First-principles data

| Compound | Space group | Case | Theory | Remark | Result |
|---|---|---|---|---|---|
| RbCuFCl2 | I4/mcm | (100) surface, 3.6 Å film | r²SCAN | - | specific surface energy 0.24 J/m2 |
| Rb2HOBr | P21/m, no. 11 | - | HSE | - | cell volume per atom 27.2 Å³ per atom |
| BaNi2Ga2 | Cmcm, no. 63 | - | BEEF-vdW | - | mean density of states in a window of roughly ±0.4 eV centred on EF 0.641 states/eV per atom |
| Ca2MnN3 | P-1 | - | r²SCAN | doubtful | softest optical mode frequency at q = 0 (negative if unstable) 124.2 1/cm |
| scheelite-type zirconium germanate | - | Li_Ge, 1 in 10 | N12 | - | total spin moment per cell 3 Bohr magnetons; highest spin moment of any atom 0.446 Bohr magnetons |
| Zr2Co3Ni3 | Pmmm, no. 47 | - | GGA-PBEsol | - | mean density of states in a window of roughly ±0.4 eV centred on EF 0.916 states/eV per atom; spin polarization near the Fermi level -46.91 %; highest spin moment of any atom 0.827 Bohr magnetons |
| Y2Pd2Ga | P4/mbm, no. 127 | (100) surface, 11.2 Å film | HISS | - | mean density of states in a window of roughly ±0.2 eV centred on EF 0.441 states/eV per atom |
| MgPd3P | - | (010) surface slab, about 8 Å thick (on the ordered crystal's own axes), with Li for the outermost Mg | HISS+SOC | - | mean density of states in a window of roughly ±0.2 eV centred on EF 0.406 states/eV per atom |
| MnFe2CoNi2 | P4mm | (110) surface, 5.2 Å film | HSE | - | calculated band gap 0.00 eV |
| Sc2Fe3Ir | R-3m, no. 166 | Ni_Fe, 1 in 12 | optB88-vdW | - | mean density of states in a window of roughly ±0.4 eV centred on EF 0.926 states/eV per atom; spin polarization near the Fermi level -15.98 %; total spin moment per cell 17.53 Bohr magnetons; highest spin moment of any atom 1.803 Bohr magnetons |
| LuTeH | P-6m2 | - | GGA-PBEsol | - | bulk modulus B 80 GPa |
| Cr2PdTe6 | P-31m, no. 162 | atomically thin sheet, 1 layer | PBEsol+SOC | - | mean density of states in a window of roughly ±0.2 eV centred on EF 0.391 states/eV per atom; highest spin moment of any atom 2.782 Bohr magnetons; largest magnitude of the atomic orbital moment μL 0.008 Bohr magnetons |